Q: What does r²SCAN give for wurtzite-derived BeSiN2?
A: The fixed-lattice el-ph contribution to dE_g/dT at 300 K is -0.29 meV/K, the electron-phonon zero-point renormalization of the band gap (fixed lattice) is -455 meV and the fixed-lattice el-ph ΔE_g(300 K) including ZPR is -488 meV.

Task: estimate the HSE06+SOC result for stannite Cu2HgSiTe4 (space group No. 121).
Answer: relaxation-time-normalized electrical conductivity of the undoped crystal parallel to the a axis at 600 K 0.0094 ×10¹⁸ per Ω m s, relaxation-time-normalized electrical conductivity of the undoped crystal parallel to the a axis at 900 K 0.15 ×10¹⁸ per Ω m s, undoped electrical conductivity over relaxation time along the c axis at 600 K 0.0070 ×10¹⁸ per Ω m s and undoped electrical conductivity over relaxation time along the c axis at 900 K 0.10 ×10¹⁸ per Ω m s

Q: What does r2SCAN+SOC give for hole transport in rhombohedral AgZnF3 (space group No. 167) (remark: The holes are so heavy that they may hop rather than move in bands, which the calculation assumes)?
A: The Seebeck coefficient at 900 K and a carrier concentration of 1e+18 cm⁻³ is 950 μV/K, the Seebeck coefficient at 900 K and a carrier concentration of 1e+19 cm⁻³ is 752 μV/K, the Seebeck coefficient at 900 K and a carrier concentration of 1e+20 cm⁻³ is 553 μV/K and the Seebeck coefficient at 900 K and a carrier concentration of 1e+21 cm⁻³ is 354 μV/K.

Task: estimate the r²SCAN result for trigonal Ba3Cu2RuO9 (space group No. 164) (at T = 300 K) (remark: metallic, and in good metals electrons carry most of the heat; the lattice part leaves out scattering by electrons, so may be too high).
Answer: phonon thermal conductivity along the a axis 2.1 W m⁻¹ K⁻¹, lattice thermal conductivity along [010] 2.1 W m⁻¹ K⁻¹ and LTC along the c-axis 2.0 W m⁻¹ K⁻¹

Task: estimate the r2SCAN+rVV10 result for monoclinic Rb2NaPaTe4 (space group No. 10) (remark: without LO-TO splitting).
Answer: top zone-centre optical mode 173 cm^-1

Task: estimate the r²SCAN result for Ta3O7F (space group Cmmm).
Answer: SOC-corrected cohesive energy 7.09 eV atom⁻¹

Task: estimate the r²SCAN result for hexagonal CaAl9ZrO15(BO3) (space group No. 176) (at T = 600 K).
Answer: median phonon mean free path for heat conduction 9.8 nm, median speed of heat-carrying phonons 4.5 km/s and median τ of heat-carrying phonons 2.3 ps

Task: estimate the r²SCAN result for K2NiF4-type Rb2MgF4 (space group No. 139).
Answer: mean atomic volume 16 Å3/atom